Q: What does r2SCAN on HSE06 geometries give for the yttrium–magnesium complex (Y_{Zr}–Mg_{Zr}) in baddeleyite (ZrO2) (charge 0, spin 1/2, about C1 symmetry, nucleus: Zr with 7 O at 2.11 to 2.28 Å, 3.12 Å from the atom with the most spin) (remark: the isotropic part lacks core polarization; in a test radical the isotropic part was over 25% off the all-electron value)?
A: The Zr-91 spin-dipolar hyperfine constant A_dip (A∥ = A_iso + 2A_dip) is -0.44 MHz.